When a Si atom (in Cl4Si2; bonded to 3 Cl and Si) of reacted Si2Cl6 (split into Cl4Si2 (on O) and 2 × Cl (on Hf)) on hydroxylated monoclinic HfO2(-111), with 2.3 terminal OH, 2.3 bridging OH and 2.3 H2O per nm² (coverage 0.76 per nm²) is calculated with r2SCAN ΔSCF on r2SCAN+rVV10 geometries (remark: not checked against measurements; other products may be lower), the Si 2p3/2 XPS chemical shift referenced to the Si atom bonded to Si and 3 Cl in the free Si₂Cl₆ molecule is -1.78 eV, the initial-state Si 2p3/2 binding energy shift with respect to Si bound to 3 Cl and another Si in gaseous Si₂Cl₆ is -0.75 eV and the core-hole screening contribution to the Si 2p3/2 binding energy shift with respect to Si bound to 3 Cl and another Si in gaseous Si₂Cl₆ is -1.03 eV. We ran r2SCAN+rVV10 on r2SCAN geometries on the recoil ejection of F from the surface of (110) surface of molybdenum, initially bare, with 14.3 fluorine atoms added per square nanometer (momentum imparted along the outward normal to the topmost atom, F, held to the surface by 2 F-Mo bonds, 0.84 nm² surface cell at 0 K) (remark: the same calculation in r2SCAN missed its lab check on differences between elements' cohesive energies) and found that its energy cost of removing a neutral fluorine atom with all atomic positions fixed is 5.27 eV.